{"compound": "Ba6Au5P (barium gold phosphide)", "space_group": "No. 71", "method": "DFT-r2SCAN", "Ba 5d partial density of states at the Fermi level per eV per Ba atom": 0.90, "Au 5d partial density of states at the Fermi level per eV per Au atom": 0.041, "P 3p partial density of states at the Fermi level per eV per P atom": 0.23}
{"compound": "CaPd2Bi2 intermetallic", "space_group": "No. 11", "method": "DFT-r2SCAN", "Ca 3d partial density of states at the Fermi level per eV per Ca atom": 0.24, "Pd 4d partial density of states at the Fermi level per eV per Pd atom": 0.29, "Bi 6s partial density of states at the Fermi level per eV per Bi atom": 0.044, "Bi 6p partial density of states at the Fermi level per eV per Bi atom": 0.61}
{"compound": "Ba2Am(BO3)2", "space_group": "C2/m", "method": "DFT-r2SCAN", "Ba 5d partial density of states at the Fermi level per eV per Ba atom": 0.014, "Am 6d partial density of states at the Fermi level per eV per Am atom": 0.013, "Am 5f partial density of states at the Fermi level per eV per Am atom": 0.78, "B 2p partial density of states at the Fermi level per eV per B atom": 0.002, "O 2p partial density of states at the Fermi level per eV per O atom": 0.008}
{"compound": "CaIr4Ge2", "space_group": "P42/mnm", "method": "DFT-r2SCAN", "Ca 3d partial density of states at the Fermi level per eV per Ca atom": 0.096, "Ir 5d partial density of states at the Fermi level per eV per Ir atom": 0.47, "Ge 4s partial density of states at the Fermi level per eV per Ge atom": 0.024, "Ge 4p partial density of states at the Fermi level per eV per Ge atom": 0.13}
{"compound": "Bi3O3S", "space_group": "R-3", "method": "DFT-r2SCAN", "Bi 6s partial density of states at the Fermi level per eV per Bi atom": 0.034, "Bi 6p partial density of states at the Fermi level per eV per Bi atom": 0.35, "O 2p partial density of states at the Fermi level per eV per O atom": 0.11, "S 3p partial density of states at the Fermi level per eV per S atom": 0.056}
{"compound": "Er3Ru2Ge3", "space_group": "Cmcm", "method": "DFT-r2SCAN", "Er 5d partial density of states at the Fermi level per eV per Er atom": 0.37, "Ru 4d partial density of states at the Fermi level per eV per Ru atom": 0.49, "Ge 4s partial density of states at the Fermi level per eV per Ge atom": 0.018, "Ge 4p partial density of states at the Fermi level per eV per Ge atom": 0.18}
{"compound": "YPt4Ga6", "space_group": "P-6m2", "method": "DFT-r2SCAN", "Y 4d partial density of states at the Fermi level per eV per Y atom": 0.49, "Pt 5d partial density of states at the Fermi level per eV per Pt atom": 0.22, "Ga 4s partial density of states at the Fermi level per eV per Ga atom": 0.066, "Ga 4p partial density of states at the Fermi level per eV per Ga atom": 0.31}
{"compound": "Nb4InAlC2 (niobium indium aluminum carbide)", "space_group": "No. 187", "method": "DFT-r2SCAN", "Nb 4d partial density of states at the Fermi level per eV per Nb atom": 0.77, "In 5s partial density of states at the Fermi level per eV per In atom": 0.003, "In 5p partial density of states at the Fermi level per eV per In atom": 0.11, "Al 3p partial density of states at the Fermi level per eV per Al atom": 0.12, "C 2p partial density of states at the Fermi level per eV per C atom": 0.064}